With r²SCAN, we obtain for Zr4InBiN2 [P-6m2] an elastic constant C11 of 163 GPa, an elastic constant C12 of 106 GPa, an elastic constant C13 of 124 GPa, an elastic constant C33 of 193 GPa and an elastic constant C44 of 76.6 GPa. With r²SCAN, we obtain for TiAg2 [P6/mmm] a reflectivity for light of wavelength 450 nm of 46 %, a reflectivity for light of wavelength 550 nm of 60 %, a reflectivity for light of wavelength 633 nm of 65 % and a reflectivity for light of wavelength 650 nm of 65 %.